Calculated properties

According to r²SCAN+rVV10, GaEt3 adsorbed on bare bixbyite Y2O3(111) (associative (non-dissociative) adsorption at 0.52 nm⁻²) has a shortest C-Y bond length between adsorbate and surface of 2.83 angstrom, a shortest Ga-O bond length between adsorbate and surface of 1.94 angstrom, a largest adsorption-induced change in Ga-C bond length of 0.089 angstrom and a largest adsorption-induced change in C-H bond length of 0.012 angstrom.